Calculated properties

1. ordered Ag₈Si₀.₅Ge₀.₅ (C2/m): HSE12s (remark: doubtful: it includes the strain energy of another functional's geometry) ΔH_mix relative to Ag₈Ge (I4/mmm) and Ag₈Si (I4/mmm) 0.363 meV atom⁻¹